DFT results

We ran r²SCAN+rVV10 on a neutral Ge atom on Si's site in clean Si(001)-2×1 with +3.0% in-plane biaxial strain (2.51 nm² cell) (remark: this method missed its lab check) and found that its segregation energy from the ninth atomic layer to the second atomic layer (negative if favourable) is -0.04 eV.